Simulation summary

[DFT (r2SCAN)] cubic Fe3NiO [Pm-3m], lattice fixed to that of Fe3NiN: net moment = 1.6 μB/atom
[DFT-PBE] monoclinic Pb4MnS2Te3 [C2/m], (001)-plane biaxial strain: +2%: largest spin moment on one atom = 4.681 μB
[DFT-PBE] Ti3MoAl8 [Imm2], +1.5% biaxial strain in the (001) plane: density of states within about 0.4 eV of the Fermi level = 0.568 states/eV per atom
[DFT-PBEsol] AgCu2Sn [Pmm2], -2.25% uniaxial strain along [001], other dimensions held: mean distance to the nearest neighbour = 2.703 Å, shortest distance from Ag to its first shell of neighbours = 2.678 Å, longest distance from Ag to its first shell of neighbours = 2.942 Å